First-principles data

a-InGaZnO₄ at a low density of 4.75 g/cm³, Zn atom (bonded to 4 O at 1.90 to 2.07 Å), no defects, quench #6 | r2SCAN meta-GGA (remark: such values missed their lab check; a learned potential made the glass) | QCC C_Q for Zn-67: 22.9 MHz | asymmetry parameter of the nuclear quadrupole interaction: 0.64